Calculated properties

CuSb2S4 (space group Fd-3m); DFT (r2SCAN); K0: 72 GPa